{"formula": "N3TaW2", "sg": "R32, #155", "xc": "r²SCAN+rVV10", "density of states within about 0.4 eV of the Fermi energy [states/eV per atom]": 0.448}
{"formula": "Ca3O4Sr", "sg": "C2/m, #12", "case": "(010) surface, film 6.9 angstroms in thickness", "xc": "PBE+D3", "IP [eV]": 3.50}
{"formula": "BiInSe2Te", "sg": "R3m, #160", "xc": "LDA", "calculated direct gap Eg,dir [eV]": 0.427}
{"formula": "Ga2KZn2", "sg": "P4/nmm, #129", "xc": "SevenNet-l3i5 (machine-learned potential)", "ΔHf [eV/atom]": -0.08}
{"formula": "rock salt magnesium selenide", "observed": "MgSe (zinc blende, F-43m): band gap = 4.05 eV (300 K)", "xc": "HSE06@PBE", "calculated direct gap Eg,dir [eV]": 3.545}
{"formula": "CaC2-type lanthanum carbide", "case": "(001) surface, film 19.6 angstroms in thickness", "xc": "PBE+D3(BJ)", "remark": "doubtful: it includes the strain energy of another functional's geometry", "specific surface energy [J/m2]": 1.05}
{"formula": "MoSi2-type AlAu2", "sg": "I4/mmm, #139", "case": "(110) surface, film 4.7 angstroms in thickness", "xc": "LDA", "mean NN distance [Å]": 2.713, "z_max − z_min of the slab's atomic positions [Å]": 2.493, "shortest interatomic distance d_min [Å]": 2.713}
{"formula": "Al3Cu", "sg": "P4/mmm, #123", "case": "Sn atom occupying an Al lattice site (next to 12 Al), 1 out of 24", "xc": "GGA-PBEsol", "ΔE_sub [eV]": 0.56}
{"formula": "Pt2SSe3", "sg": "Pm, #6", "case": "freestanding sheet, 1 ML", "xc": "LDA", "calculated bandgap energy [eV]": 1.34}
{"formula": "GeSi5W3", "sg": "Fmm2, #42", "case": "vanadium atom occupying a W lattice site (next to 1 Ge and 9 Si), 1 out of 9", "xc": "PET-OMat-S (machine-learned potential)", "ΔE_sub [eV]": -0.42}
{"formula": "CdMg3S3Se", "sg": "Pmm2, #25", "xc": "GGA-PBEsol", "θD from the mean sound velocity [K]": 273.1}
{"formula": "MgO2Zn", "sg": "P3m1, #156", "case": "(11-20) surface, film 4.9 angstroms in thickness", "observed": "Mg0.5Zn0.5O (alloy): band gap = 4.5 eV (film)", "xc": "HSE06@PBE", "calculated bandgap energy [eV]": 3.98}
{"formula": "CoMnSb4", "sg": "P2/m, #10", "case": "(110) surface, film 5.7 angstroms in thickness", "xc": "GGA-PBEsol", "density of states within about 0.2 eV of the Fermi energy [states/eV per atom]": 0.559, "spin polarization P close to the Fermi level [%]": -22.18, "largest atomic spin magnetic moment [μB]": 0.397}
{"formula": "β-Y2Si2O7", "sg": "C2/m", "xc": "GGA-PBEsol", "shortest interatomic distance d_min [Å]": 1.633}
{"formula": "Ge5Si3", "sg": "Pmm2", "xc": "MS2", "calculated largest Eg near the Fermi energy [eV]": 0.853, "calculated energy of the lowest unoccupied state relative to the highest occupied state [eV]": 0.853}
{"formula": "AsGa2Sb", "sg": "P3m1, #156", "case": "Si atom occupying a Sb lattice site, 1 out of 9", "xc": "SevenNet-0+D3(BJ) (machine-learned potential)", "ΔE_sub [eV]": 0.38}